DFT results

| crystal | space group | case | method | density ρ [g/cm³] | crystal binding energy relative to isolated atoms [eV/atom] | N(EF) [per eV per atom] |
|---|---|---|---|---|---|---|
| ScGa4N5 | P3m1 | treated as non-magnetic | r2SCAN | 5.68 | 4.83 | 0.019 |